TiPd2Ag4 in C2/m | r2SCAN meta-GGA | average nearest-neighbor distance at the 12-coordinate Ag site: 2.864 Å
Ag$_{7}$Ni$_{3}$ in C2/m | r2SCAN meta-GGA | average nearest-neighbor distance at the 12-coordinate Ag site: 2.786 Å
Co$_{2}$NiAg in P2$_{1}$/m | DFT (PBEsol) | average nearest-neighbor distance at the 12-coordinate Ag site: 2.609 Å
AgAu$_{6}$In$_{2}$ in C2/m | r2SCAN meta-GGA | average nearest-neighbor distance at the 12-coordinate Ag site: 2.956 Å
TaAg$_{5}$ in C2/m | r2SCAN meta-GGA | average nearest-neighbor distance at the 12-coordinate Ag site: 2.900 Å
Cu$_{3}$AgZn in C2/c | r2SCAN meta-GGA | average nearest-neighbor distance at the 12-coordinate Ag site: 2.655 Å